{"compound": "Ba3HfZr2O9", "space_group": "Cmmm", "system": "(001) biaxial strain, ε∥ = +3%, ε⊥ = 0", "method": "HSE06@PBE", "theoretical band gap Eg [eV]": 4.90}
{"compound": "GaSbTe3", "space_group": "R3m", "method": "DFT-LDA", "theoretical band gap Eg [eV]": 0.00}
{"compound": "HfZrCl8", "space_group": "P2", "system": "under an applied pressure of 2 GPa", "method": "hybrid DFT (HSE06)", "theoretical band gap Eg [eV]": 4.62}
{"compound": "CdHgZn2S4", "space_group": "P3m1", "method": "GW (G0W0 from PBE)", "theoretical band gap Eg [eV]": 1.23}
{"compound": "InGaAl2O6", "space_group": "R3", "system": "uniaxial strain ε = +1% along [0001]", "method": "HSE06@PBE", "theoretical band gap Eg [eV]": 4.96}
{"compound": "HfZrSn2Te8", "system": "isolated sheet, ε_biax = -0.75% in plane", "method": "DFT (PBEsol)", "theoretical band gap Eg [eV]": 0.00}
{"compound": "h-BN", "space_group": "P6_3/mmc", "system": "relaxed from P63/mmc", "method": "GFN1-xTB (tight binding)", "theoretical band gap Eg [eV]": 3.35, "measured": "band gap = 5.9 eV (hexagonal)"}
{"compound": "BaSrNb2O6", "space_group": "P4/mmm", "method": "rSCAN", "theoretical band gap Eg [eV]": 0.00}
{"compound": "CoF2", "space_group": "P42/mnm", "system": "-0.8% biaxial strain in the (001) plane", "method": "DFT-LDA", "theoretical band gap Eg [eV]": 0.00}
{"compound": "GeSi3", "space_group": "P-4m2", "system": "(100) plane strained biaxially by +2%", "method": "DFT (r2SCAN)", "theoretical band gap Eg [eV]": 0.42}
{"compound": "SnPbBr4", "space_group": "P2/m", "method": "PBE0", "theoretical band gap Eg [eV]": 3.48}
{"compound": "zincblende SnC", "method": "PBE0@PBE", "theoretical band gap Eg [eV]": 1.84}
{"compound": "HfTaTi2O8", "space_group": "Pmmm", "method": "vdW-DF-cx", "theoretical band gap Eg [eV]": 0.00}
{"compound": "griceite (LiF)", "system": "uniaxially strained by +1.6% along [001], zero transverse strain", "method": "r²SCAN+D4", "theoretical band gap Eg [eV]": 10.51, "measured": "unstrained LiF (NaCl structure, Fm-3m): band gap = 13.6 eV"}
{"compound": "MoSb", "space_group": "P6_3/mmc", "system": "at the lattice parameters of CrSb", "method": "DFT (r2SCAN)", "theoretical band gap Eg [eV]": 0.00}
{"compound": "PbSiSe2Te", "system": "isolated sheet", "method": "hybrid DFT (HSE06)", "theoretical band gap Eg [eV]": 0.00}
{"compound": "In4AlSb5", "space_group": "Imm2", "system": "at 2 GPa", "method": "PBEsol+D3(BJ)", "theoretical band gap Eg [eV]": 0.42}
{"compound": "Ge2ZrSnO6", "space_group": "Amm2", "method": "HSE06@PBE", "theoretical band gap Eg [eV]": 2.71}
{"compound": "Fe2CoNiB4", "space_group": "Pm", "method": "DFT (r2SCAN)", "remark": "doubtful", "theoretical band gap Eg [eV]": 0.00}
{"compound": "WS2", "space_group": "P6_3/mmc", "system": "uniaxially strained by +2% along [11-20], zero transverse strain", "method": "DFT-LDA", "theoretical band gap Eg [eV]": 0.76, "measured": "unstrained WS2 (2H, P63/mmc): band gap = 1.3 eV (bulk)"}
{"compound": "SnGe2SiO8", "space_group": "C2/m", "method": "HSE06@PBE", "theoretical band gap Eg [eV]": 4.12}
{"compound": "W4S3Se5", "space_group": "Cm", "system": "uniaxial strain ε = +3% along [010]", "method": "PBE0@PBE", "theoretical band gap Eg [eV]": 1.90}
{"compound": "GaAlSb2", "space_group": "R3m", "method": "DFT (r2SCAN)", "theoretical band gap Eg [eV]": 0.70}
{"compound": "zinc-blende SiGe", "space_group": "F-43m", "system": "-0.8% biaxial strain in the (001) plane", "method": "HSE06@PBE", "theoretical band gap Eg [eV]": 0.99, "measured": "Si0.5Ge0.5 (alloy, amorphous): optical gap = 1.43 eV (film, hydrogenated a-Si,Ge:H, about 50 at.% Ge, magnetron sputtered, Tauc plot)"}